DFT results

Calculations on the gas-phase reaction BCl2(NiPr2) → BCl2(NHiPr) + propene with ωB97M-V//PBE0-D3(BJ) (remark: not checked against measurements) yield a ΔH‡_298K for a single step of 311.4 kJ mol⁻¹, a ΔG^‡ for one step at 298 K, 1 bar of 305 kJ mol⁻¹, a ΔG^‡ for one step at 500 K, 1 bar of 301 kJ mol⁻¹ and a ΔG^‡ for one step at 700 K, 1 bar of 298 kJ mol⁻¹.
With r2SCAN-D4//ωB97X-D3(BJ), we obtain for the gas-phase protolysis TiBr4 + HCl → TiBr3Cl + HBr (remark: the same calculation in ωB97M-V missed its lab check on activation energies) a ΔH‡(298 K) relative to separated reactants on the singlet surface of 39.7 kJ mol⁻¹.
Calculations on the gas-phase silylation Mo(CH2CHCH2)Cp(CO)2 + SiH4 → Mo(SiH3)Cp(CO)2 + CH3CHCH2 with ωB97M-V//ωB97X-D3(BJ) (remark: not checked against measurements; part of the path wasn't followed, so the barrier may be higher) yield a ΔH‡(298 K) relative to separated reactants on the singlet surface of 117.1 kJ mol⁻¹.
Calculations on the gas-phase reaction HfCl4 + SiH3NHSiH3 → Hf(N(SiH3)2)Cl3 + HCl (second reactant: a molecular model of an imide bridge; surface modeled: silicon nitride) with ωB97M-V//ωB97X-D3(BJ) (remark: not checked against measurements; another of the model's groups binds in the highest saddle, which may lie too low) yield a ΔH‡(298 K) relative to separated reactants on the singlet surface of 60.3 kJ mol⁻¹.
Calculations on the gas-phase reaction SiH2Br2 → SiBr2 + H2 with rev-vdW-DF2//PBE0-D3(BJ) (remark: the same calculation in ωB97M-V missed its lab check on main-group barriers) yield an activation enthalpy ΔH‡ at 298 K, one step of 256.2 kJ mol⁻¹.
Calculations on the gas-phase reaction SiI3OC(CH3)(CHC(CH3)(O)) → CH3C(O)CHCCH2 + SiI3OH with r2SCAN-D4//PBE0-D3(BJ) (remark: the same calculation in ωB97M-V missed its lab check on main-group barriers) yield an activation enthalpy ΔH‡ at 298 K, one step of 288.8 kJ mol⁻¹.
Calculations on the gas-phase reaction Y(NEt2)3 + NH3 → Y(NH2)(NEt2)2 + HNEt2 with PBE0-D3(BJ) (remark: not checked against measurements; the saddle lies below the separated products; the reactants first form a complex; the barrier from the reactants' complex may be much higher) yield a one-step enthalpic barrier at 298 K, measured from the isolated reactants of -59.6 kJ mol⁻¹ and a single-step activation entropy from isolated reactants at T = 298 K, p = 1 bar of -144 J/(mol K).
With PBE0-D3(BJ), we obtain for the gas-phase reaction Sn(NEt2)4 → SnH(NEt2)3 + EtN=CHMe (remark: not checked against measurements) a ΔH‡_298K for a single step of 204.9 kJ mol⁻¹ and a one-step activation entropy at 298 K and 1 bar of -2 J/(mol K).
Calculations on the gas-phase ligand exchange Al(CH3CH(CH3)O)(CH3)2 + Si2H6 → AlH(CH3)2 + CH3CH(CH3)OSiH2SiH3 with PBE0-D3(BJ)//ωB97X-D3(BJ) (remark: not checked against measurements; the saddle lies below the separated products) yield a ΔH‡(298 K) relative to separated reactants on the singlet surface of -6.0 kJ mol⁻¹.
Calculations on the homogeneous gas reaction NbF5 + SiH3 → NbF4 + SiH3F (abstraction route) with PBE0-D3(BJ)//ωB97X-D3(BJ) (remark: the same calculation in ωB97M-V missed its lab check on activation energies) yield an enthalpy of activation at 298 K (doublet pathway, from separated reactants) of -4.1 kJ mol⁻¹.
With ωB97M(2)//PBE0-D3(BJ), we obtain for the gas-phase reaction CH3CH2CH2N(CH3)CH3 → HN(CH3)2 + CH3CHCH2 (remark: the same calculation in ωB97M-V missed its lab check on main-group barriers) an activation enthalpy ΔH‡ at 298 K, one step of 282.3 kJ mol⁻¹.
Calculations on the gas-phase reaction Rh(EtCp)(C2H4)2 + NH3 → Rh(NH2)(C2H4)2 + EtCpH with ωB97M-V//PBE0-D3(BJ) (remark: not checked against measurements; the saddle lies below the separated products; the barrier from the reactants' complex may be much higher) yield a one-step enthalpic barrier at 298 K, measured from the isolated reactants of 166.1 kJ mol⁻¹, a GTS − ΣG(separated reactants) at 298 K and 1 bar, one step of 212 kJ mol⁻¹, a GTS − ΣG(separated reactants) at 500 K and 1 bar, one step of 244 kJ mol⁻¹ and a GTS − ΣG(separated reactants) at 700 K and 1 bar, one step of 276 kJ mol⁻¹.
With r2SCAN-D4//ωB97X-D3(BJ), we obtain for the gas-phase reaction SiCl3(CH2CH2CH3) + HOSiH2OSiH2OH → SiCl2(CH2CH2CH3)(OSiH2OSiH2OH) + HCl (second reactant: a molecular model of a pair of neighbouring silanols; surface modeled: silica) (remark: not checked against measurements; a proton relay through the neighboring OH wasn't searched, and can be far lower; part of the path wasn't followed, so the barrier may be higher) a ΔH‡(298 K) relative to separated reactants on the singlet surface of 49.6 kJ mol⁻¹.
With ωB97M(2)//PBE0-D3(BJ), we obtain for the gas-phase reaction AsH2Cl → AsH + HCl (remark: not checked against measurements; the products need a change of spin) a ΔH‡_298K for a single step of 237.3 kJ mol⁻¹.
Calculations on the homogeneous gas reaction PtCl2(CO)2 + CH3 → PtCl(CO)2 + CH3Cl (abstraction route) with ωB97M-V//ωB97X-D3(BJ) (remark: this method missed its lab check on activation energies; strong spin-orbit coupling is left out) yield an enthalpy of activation at 298 K (doublet pathway, from separated reactants) of 52.3 kJ mol⁻¹.
Calculations on the gas-phase reaction Hf(CH3)2Cp2 + SiF(OH)(OSiH3)2 → Hf(OSiF(OSiH3)2)(CH3)Cp2 + CH4 (second reactant: a molecular model of a silanol beside a fluoride; surface modeled: silica) with ωB97M-V//ωB97X-D3(BJ) (remark: not checked against measurements) yield a ΔH‡(298 K) relative to separated reactants on the singlet surface of 1.3 kJ mol⁻¹.